Simulation summary

* Sr2ZnNAs (P21/m, no. 11), (1 0 0) slab, film thickness 13.0 Å: DFT-PBEsol calculated energy gap 0.44 eV
* LiZnCl3 (Cmc21, no. 36), sheet, 3-layer: r2SCAN+D3(BJ) nearest-neighbor distance averaged over all atoms 2.290 Å, height difference Δz between the highest and lowest atoms 26.65 Å, mean interlayer distance 9.590 Å